DFT results

* orthorhombic Rb2ZrAs2 in Ibam, No. 72: r2SCAN+rVV10 centroid of the occupied As 4p PDOS (E_VBM = 0) -1.58 eV
* cubic Ni8N in Fm-3m, No. 225: r²SCAN interband ε2 at 3 eV 11, interband ε2 at 5 eV 7.5
* hexagonal Ba3Fe2WO9 in P63mc, No. 186: r2SCAN+U d(log moment)/d(log volume) 0.03, bulk modulus −V(∂P/∂V) 129 GPa
* orthorhombic BaCoGe in Cmme, No. 67: r2SCAN+rVV10 E_f -0.4 eV/atom